Simulation summary

wurtzite ZnO (P63mc, #186), Sn_Zn–Cu_Zn pair, charge +2, spin 1/2, about C1 symmetry, nucleus: Zn with 4 O at 1.93 to 2.06 Å, 3.32 Å from the atom with the most spin by r²SCAN on HSE06 geometries (remark: the isotropic part lacks core polarization) -> ⁶⁷Zn Fermi contact parameter a -3.56 MHz, ⁶⁷Zn anisotropic hyperfine constant b (A∥ = a + 2b) 0.55 MHz
Mo(110) with no preadsorbed species, band of the symmetric Mo-N stretch of N bonded to two C and two Mo (mixed with the motion of the slab's own bonds; one mode per cell) at the reacting site before the step NMe2* + H* → HNMe2 (earlier: HNMe2 dissociates at a bond to H), 1.1 nm² cell by rev-vdW-DF2 (remark: such values missed their lab check in r2SCAN+rVV10) -> harmonic normal-mode frequency 315 1/cm
clean monoclinic ZrO2(001), ordered monolayer of the phosphonic acid C6H7O3P (R-PO(OH)2 → RPO3H* + H*, R = phenyl, H* on a surface anion), 2.48 molecules per nm², 2 per cell by rev-vdW-DF2 (remark: this kind of calculation missed its lab check; protons moved, so the layer isn't quite the equation's product; includes a rearrangement of the surface) -> monolayer thickness d between the uppermost atoms of the uncoated substrate and of the molecules, neglecting H 5.3 Å
Ir growth on Ir(100) by thermal ALD with alternating pulses of Ir(C2H4)2(acac) and SiH4, doses: 10 Pa for 2 s then 100 Pa for 10 s, with 5 s purges, acac: acetylacetonate by a mean-field microkinetic model on rev-vdW-DF2 (worse than guessing on published processes) (remark: this model missed its lab check; the precursor already loosens a ligand as it lands; the model has no sink for the precursor's carbon, so any that stays limits growth; no growth of Ir, with solid Si favoured; that may be false, as this functional puts deposition too far uphill) -> net growth per cycle (GPC) of Ir at 100 °C 0.00 atoms/nm², net growth per cycle (GPC) of Ir at 200 °C 0.00 atoms/nm², net growth per cycle (GPC) of Ir at 300 °C 0.00 atoms/nm², net growth per cycle (GPC) of Ir at 400 °C 0.00 atoms/nm²
thermal ALD of W on W(110) from W(C6H6)2, then O2, then NH3, doses: 10 Pa for 2 s then 100 Pa for 10 s then 100 Pa for 10 s, with 5 s purges by a mean-field microkinetic model on rev-vdW-DF2 (worse than guessing on published processes) (remark: this model missed its lab check; the model has no sink for the precursor's carbon, so any that stays limits growth; saturation is unsure, as dense layers rebuild the surface; no growth of W, with solid W17O47 favoured; that may be false, as this functional puts deposition too far uphill; the lack of growth may be false, as a ligand can't leave in the model) -> net growth per cycle (GPC) of W at 100 °C 0.00 atoms/nm², net growth per cycle (GPC) of W at 200 °C 0.00 atoms/nm², net growth per cycle (GPC) of W at 300 °C 0.00 atoms/nm²
W on Zn's site near the interface of amorphous Al2O3 on amorphous InGaZn4O7, 2.7 Å into the amorphous InGaZn4O7 from interface 1 by r2SCAN (remark: one site in one model; shallow levels aren't counted) -> Fermi-level-independent charge state in the band gap of amorphous InGaZn4O7 4 e
hydroxylated (101) face of α-cristobalite SiO2 with 4.9 OH nm⁻² present as single silanols, gain peak (mostly the O-H stretch of hydrogen-bonded OH bonded to Si) in the infrared difference spectrum (after less before, reacting groups only, field normal to the surface, 20 cm-1 line width) of the step O-H* + Hf(NEt2)4 → O-Hf(NEt2)3* + HNEt2, 1.6 nm² cell by r²SCAN+rVV10 (remark: not checked against measurements; the product may have lower forms) -> infrared intensity per cell of a single line as high as the gain peak 590 km/mol
ZrN (Fm-3m), K on Zr's site, rich limits set by the pure elements or spontaneous vacancies, ignoring other compounds by RPBE on r²SCAN geometries (remark: not checked against measurements) -> defect formation energy of dissolved K, Zr-rich chemical potentials, bulk K reference 4.09 eV, defect formation energy of dissolved K, N-rich chemical potentials, bulk K reference 2.12 eV
Al on Ga's site near the interface of amorphous Al2O3 on amorphous InGaZnO4, 0.3 Å into the amorphous InGaZnO4 from interface 2, at a site bonded to 5 O by r2SCAN (remark: one site in one model; shallow levels aren't counted) -> stable charge state at the a-InGaZnO4 VBM 2 e, stable charge state with the Fermi level at the conduction band minimum of a-InGaZnO4 0.00 e
second transition state in the aqueous cleavage of the Si-H bond of SiH-H on an edge of a ten-atom cage cut from silicon and capped with H, as on a (100) face (a cluster model of silicon) by water (helped by NH3), 3 further explicit waters, etchant at 1 mol/L, associative path; at this point: Si-H breaks and H transfer by ωB97M-V/SMD//B3LYP-D4 -> bond order (Wiberg) of the Si–H linkage to the departing fragment 0.27, IAO charge on the central Si atom 0.63 e, IAO charge on the leaving H -0.28 e
clean GaN(10-10) surface, ordered monolayer of the phosphonic acid C4H11O3P (R-PO(OH)2 → RPO3H* + H*, R = butyl, H* on a surface anion), 4.06 molecules per nm², 2 per cell by rev-vdW-DF2 (remark: this kind of calculation missed its lab check; such changes were mostly too negative; protons moved, so the layer isn't quite the equation's product) -> coating-induced work function change Δφ from the vacuum level shift under flat-band conditions 0.41 eV
an O vacancy near the interface of amorphous SiO2 on β-Ga2O3(-201), 6.1 Å into the β-Ga2O3 from interface 2, at a site bonded to 4 Ga by TASK (remark: one site in one model; not converged with the cell's size; an unsure charge correction; the same calculation in HSE06 missed its lab check) -> E(+2/0) − EV(β-Ga2O3) 2.53 eV
GaAlSb2 (P-4m2, #115), Mo_Al, an ordered alloy by DD-RSH-CAM -> highest stable charge state 1 e, lowest stable charge state -1 e
NO-covered Rh(100), 1.16 nm² cell by rev-vdW-DF2 -> average binding energy per adsorbate at 0.9 per nm², with negative meaning bound -2.74 eV, average binding energy per adsorbate at 3.4 per nm², with negative meaning bound -2.76 eV, average binding energy per adsorbate at 5.2 per nm², with negative meaning bound -2.71 eV, average binding energy per adsorbate at 6.9 per nm², with negative meaning bound -2.70 eV, average binding energy per adsorbate at 8.6 per nm², with negative meaning bound -2.67 eV, average binding energy per adsorbate at 10.3 per nm², with negative meaning bound -2.60 eV
amorphous In-Ga-O with In:Ga = 3:1, nearest metal to an H on metal at an O vacancy holding two H (charge 0) by r²SCAN ΔSCF (remark: not checked against measurements; a learned potential made the glass) -> mean shift in In 3d core-electron binding energy (ΔCEBE) across 7 sites where the atom is indium, measured from that element's average in the defect-free film -0.11 eV, ΔEB(In 3d) relative to the In average in the defect-free film (minimum of 7 In sites) -0.37 eV, shift in In 3d core-electron binding energy (ΔCEBE) from the In average of the film without defects, maximum of 7 indium sites 0.17 eV, 1σ width of the In 3d core-level shift (CLS) distribution for the 7 sites where that species is In 0.24 eV
CH3C(C)C(C)CH3(ads) → CH3C(C)C(C)CH2(ads) + H(ads) on RuAl(110) with mixed Al/Ru termination by harmonic transition-state theory on optB88-vdW//rev-vdW-DF2 (remark: the same calculation in rev-vdW-DF2 missed its lab check on barriers) -> log₁₀ of the forward rate constant kf (s⁻¹) at 200 °C 1.5, log₁₀ of the forward rate constant kf (s⁻¹) at 300 °C 3.4, log₁₀ of the forward rate constant kf (s⁻¹) at 400 °C 4.7, log10 kb (s⁻¹ per site, unit coverages) at 300 °C 6.0
initially bare Nb(110), after adsorbing 13.0 F per nm², reaction HF(g) → F(surface) + 1/2 H2(g), 0.92 nm² cell by rev-vdW-DF2//r²SCAN+rVV10 (remark: r2SCAN+rVV10 missed its lab check) -> coverage-averaged reaction energy, 0 → this coverage -2.04 eV
non-crystalline In–Ga–Zn oxide with [In]:[Ga]:[Zn] = 2:3:1, Ga atom (bonded to 4 O; 2.61 Å from the defect) at interstitial H (charge -1; as a hydroxyl; nearest metals Zn at 2.3 Å, Zn at 2.4 Å, Ga at 2.5 Å, Ga at 2.6 Å and Zn at 2.7 Å) by LAK on r²SCAN geometries (remark: such values missed their lab check; a learned potential made the glass; metals trap two of the electrons, and in HSE06 such forms are almost never as stable as charge +1; the sign means little, as η is near 1) -> C_Q(⁷¹Ga) 5.8 MHz
gaseous InCp3, name: tris(cyclopentadienyl)indium by G0W0@ωB97X-D3(BJ)//ωB97X-D3(BJ) (remark: not checked against measurements) -> ionisation energy of occupied level 8, counted from the highest, degenerate levels grouped 13.5 eV, ionisation energy of occupied level 9, counted from the highest, degenerate levels grouped 13.5 eV, ionisation energy of occupied level 10, counted from the highest, degenerate levels grouped 14.5 eV, ionisation energy of occupied level 11, counted from the highest, degenerate levels grouped 17.1 eV, ionisation energy of occupied level 12, counted from the highest, degenerate levels grouped 17.7 eV, ionisation energy of occupied level 13, counted from the highest, degenerate levels grouped 22.0 eV
wet-etch step in which aqueous OH⁻ breaks the Si-O bond of the SiO2 cluster model Si(OH)3-OSi(OH)2F, 3 further explicit waters, etchant at 1 mol/L, associative path by ωB97M-V/C-PCM//B3LYP-D4 (remark: this method missed its lab check; the change with temperature is unreliable) -> log10 of the pseudo-first-order Eyring rate constant per bond in s⁻¹ at 80 °C and 1 mol/L etchant 1.6
OH adsorbed on Si-terminated MnP-type RhSi(011) (axes b < a < c) precovered with 12.6 Si per nm², 1.58 nm² cell by optB88-vdW//rev-vdW-DF2 (remark: the same calculation in rev-vdW-DF2 missed its lab check on clean surfaces; the surface itself rearranges; the layer rearranges into a higher form than its reference, and a lower one may exist; the search may have missed a lower arrangement of the layer) -> energy of formation from H2O(g) and H2(g) -1.23 eV, shift in adsorption energy vs. the clean surface (positive if weaker) 0.07 eV
HfSiO4 (I41/amd, #141), Ti_Hf–P_Si pair, charge -1, Cs symmetry, atom: the defect's P, with 4 O as neighbours by r2SCAN -> on-site force constant along the stiffest axis (all other atoms fixed) 70.9 eV/Å², on-site force constant along the intermediate principal axis (all other atoms fixed) 67.6 eV/Å², minimum principal value of the onsite force-constant tensor Φii (all other atoms clamped) 50.4 eV/Å²
reaction Ru(cymene)(tmm)* + O* → Ru(cyclo[C(C(CH3)2)CHCHC(CH3)CHCH])(tmm)* + OH* on Ru(0001) precovered with 7.5 O per nm², 1.59 nm² cell, cymene: p-cymene, tmm: trimethylenemethane by rev-vdW-DF2 (remark: this method missed its lab check on clean surfaces' barriers) -> activation energy relative to the separately adsorbed reactants 1.28 eV
amorphous phase of ZnSnO3, reaction Sn-O + NH3 → Sn-NH2 + H-O of one molecule with one Sn-O bond, at one 1.96 Å bond picked for a low transition state, with the attacked Sn bonded to 5 O, and the leaving O to 1 Sn and 2 Zn at angles of 110° and 112° to the bond by r²SCAN+rVV10 (remark: this method missed its lab check on reaction energies; a learned potential made the glass; other bonds change too; the search is unsure in glasses with a metal; the attacked bond doesn't fully break; includes a lasting rearrangement of the glass) -> Gibbs energy of reaction ΔrG (25 °C, all partial pressures 1 bar) 0.95 eV, Gibbs energy of reaction ΔrG (400 °C, all partial pressures 1 bar) 1.61 eV, Gibbs energy of reaction ΔrG (900 °C, all partial pressures 1 bar) 2.45 eV